DFT results

| Crystal | System | Theory | Remark | Result |
|---|---|---|---|---|
| SiMe3(NEt2) adsorbed on W(110), with half a layer of O in threefold hollows (2×1) | non-dissociative adsorption, θ = 0.88 nm⁻² | r²SCAN+rVV10 | - | length of the shortest adsorbate-to-surface H-W bond 2.29 Å; largest Δr(C–H) upon adsorption 0.061 Å; largest Δr(C–N) upon adsorption -0.037 Å; largest Δr(Si–N) upon adsorption 0.029 Å |
| SiMe3(OEt) adsorbed on bare monoclinic WO3(001) | non-dissociative adsorption, θ = 0.92 nm⁻² | r²SCAN+rVV10 | at best metastable, as a reacted form is lower in r2SCAN+rVV10 | length of the shortest adsorbate-to-surface H-W bond 2.61 Å; largest Δr(Si–C) upon adsorption 0.011 Å |